formula  symmetry  system  method  result
tetragonal MoRu<sub>2</sub>Co  P4/mmm  -  SCAN  density of states within about 0.4 eV of the Fermi level 0.791 states/eV per atom
trigonal B<sub>2</sub>NP(11-20) surface  P3m1  8.6 Å thick layer  GGA-PBEsol  calculated smallest direct gap 0.865 eV